DFT results

compound & system & method & cleaving energy [J m-2] \\
\hline
α-tin monoxide & 2D sheet, 1-layer & rev-vdW-DF2 & 0.41 \\